the reaction WO2I* → WOI* + O* on Si-terminated tetragonal WSi2(112) by harmonic transition-state theory on optB88-vdW//rev-vdW-DF2 (remark: the same calculation in rev-vdW-DF2 missed its lab check on barriers; the saddle has no imaginary mode on a rigid slab) -> base-10 logarithm of the forward reaction rate constant in s⁻¹ at 200 °C 0.3, base-10 logarithm of the forward reaction rate constant in s⁻¹ at 300 °C 2.5, base-10 logarithm of the forward reaction rate constant in s⁻¹ at 400 °C 4.0
CH3NH2* → CH2NH2* + H* on the Mo/N-terminated β-Mo2N(001) surface by rev-vdW-DF2 (remark: not checked against measurements; the program warned about an electronic state) -> ΔrE for separately adsorbed species -0.09 eV
glassy HfOF2, reaction HfCl4* → Hf vacancy + HfCl4(g) at a top Hf atom (originally bonded to 6 F), 1.39 nm² slab cell by RPBE//r²SCAN+rVV10 (remark: not checked against measurements; a state may be metastable; one site of one small amorphous model) -> desorption energy (E_des) of the etch product -0.55 eV
the gas-phase reaction Al(NCO)3 → Al(NCO)2 + NCO by r²SCAN-D4//PBE0-D3(BJ) (remark: not checked against measurements) -> ΔH_diss(298 K) of the bond 495.2 kJ mol⁻¹
interface model 2 of SiO2 on Si(111), Si dangling bond (backed by three Si, a centre of the Pb family) near the interface, Si side of interface 1, d = 1.6 Å by TASK (remark: one site in one model; the same calculation in HSE06 failed its lab check) -> thermodynamic charge-state transition energy (0/-1) from the top of the silicon valence band 0.63 eV
amorphous InGaZnO4 of low density (5.53 g/cm³), O atom (bonded to 1 In and 3 Zn; 3.86 Å from the defect) at an O vacancy holding two H (charge 0; as two H on metals; the missing O was bonded to 2 In, 1 Ga and 1 Zn; nearest metals Ga at 1.7 Å, Zn at 2.1 Å, In at 2.5 Å, In at 2.8 Å and Ga at 2.9 Å) by HSE06 on r²SCAN geometries (remark: such values missed their lab check; a learned potential made the glass) -> C_Q(¹⁷O) 2.25 MHz
a free-standing (001) film of 8 cation layers cut from polar orthorhombic (Pca21) ZrO2, polar axis c, with 2 H2O taken up on each face per 27 Å² cell, faces named by its polarization as cut by r²SCAN+rVV10 (remark: not checked against measurements; the film left that phase as it relaxed, and what it became depends on the search) -> avg. O bond length (O CN = 3, positive polar face) 2.10 Å, average Bader charge on O atoms bonded to 3 cations at the positively polarized surface -1.31 e, mean length of the bonds from OH to its 2 coordinating metal ions at the positive polar termination 2.21 Å, average Bader charge qB of OH bridging 2 cations on the positively polarised face -0.70 e
polar orthorhombic (Pca21) HfO2 with Al on 6.25% of the cation sites, compensating vacancies on 1.56% of the O sites and uncompensated vacancies on 1.56% of the O sites, stress-free, one quasi-random Hf30Al2O62 cell, single domain, axis 1 the long one and 3 along the polarization as counted from fluorite by DFT-HSE06 (remark: not checked against measurements) -> C11 326 GPa, C22 396 GPa, C33 400 GPa, C23 129 GPa, C13 91 GPa, C12 124 GPa
HfVP in Pnma, r2SCAN structure, axes b < a < c by DFT-HSE06 -> ρ₀λ product along a (constant mean free path approximation) 24.2 ×10⁻¹⁶ Ω m², (ρ₀λ)_b, constant mean free path 31.3 ×10⁻¹⁶ Ω m², ρ₀λ product along c (constant mean free path approximation) 23.5 ×10⁻¹⁶ Ω m², resistivity-mean free path product ρλ in the constant-λ approximation (from the orientationally averaged conductivity) 25.9 ×10⁻¹⁶ Ω m²
RuAl intermetallic in Pm-3m, (201) face, unreconstructed, vicinal to Al-ended (100), second lowest-energy edge termination in PBEsol at midway chemical potentials, whose least coordinated atom is Al with 8 neighbours, with 0.5 fewer Al atoms per period than the crystal and its terraces would have by DFT-PBEsol (remark: not checked against measurements) -> electron work function 4.35 eV
amorphous Ga-Zn oxide (Ga:Zn = 1:1), O atom (bonded to 2 Ga and 1 Zn; 3.10 Å from the defect) at an O vacancy holding two H (charge 0; as two H on metals; the missing O was bonded to 2 Ga and 2 Zn; nearest metals Ga at 1.9 Å, Zn at 2.3 Å, Zn at 2.7 Å, Zn at 3.0 Å and Ga at 3.0 Å) by LAK on r²SCAN geometries (remark: such values missed their lab check; a learned potential made the glass) -> C_Q(¹⁷O) 5.83 MHz
amorphous Si2N2O, reaction Si-N + H2O → Si-OH + H-N of one molecule with one Si-N bond, at one 1.75 Å bond picked as typical, with the attacked Si bonded to 1 O and 3 N, and the leaving N to 3 Si at angles of 87° and 134° to the bond by r²SCAN+rVV10 (remark: a learned potential made the glass; other bonds change too; the attacked bond doesn't fully break) -> ZPE correction to ΔE_rxn (relative to the separated gas molecule and glass) 0.14 eV